Compound; Space group; Case; Theory; Remark; Ionization potential (IP) [eV]
orthorhombic Cu2ZnO3; Pmmn, #59; (100) surface, 7.8 Å film; WC; -; 4.9
monoclinic HfPt2S2Se4; C2/m, #12; two-dimensional structure, 2 layers; rVV10; -; 5.6
rhombohedral ordered In0.5Ga0.5S0.25Te0.75; R3m, #160; (11-20) surface, 6.2 Å film; r²SCAN; -; 4.9
monoclinic Cu2HgIn2S5; Cm, #8; (010) surface, 7.9 Å film; HISS; -; 6.1
monoclinic AgCdGaTe3; Cm, #8; (010) surface, 8.9 Å film; r²SCAN+D3(BJ); -; 5.3
TiP2O6F2; P-3; sheet, 1 layer; r²SCAN+D3(BJ); -; 8.8
AcOH; R-3m; (10-10) surface, 7.2 Å film; BEEF-vdW; -; 4.7
Hf2PtSe3Te3; -; two-dimensional structure; PBEsol; doubtful; 4.7
orthorhombic MgSnN2; Pna2_1, #33; (100) surface, 5.9 Å film; r²SCAN; -; 5.0
pyrite-type PbO2; -; (001) surface, 5.4 Å film; r²SCAN; -; 7.7
monoclinic ordered In0.5Ga0.5As0.75Sb0.25; Cm, #8; (010) surface, 4.2 Å film; PBEsol; -; 5.1
BaMgF4; -; (010) film, about 7 Å thick, with Cl for the outermost F; r²SCAN; -; 6.4
LuScS2Br2; -; Te-for-Br substitution (next to 2 Lu) in a sheet, 1 in 12; HSE06; doubtful; 6.9
tetragonal AuGaSe2; I-42m, #121; (101) surface, 10.3 Å film; HISS; -; 6.8
CrI3; -; two-dimensional structure; PBEsol; -; 5.6
trigonal As2Se3; P-3m1, #164; two-dimensional structure, 1 layer; MS1; -; 5.3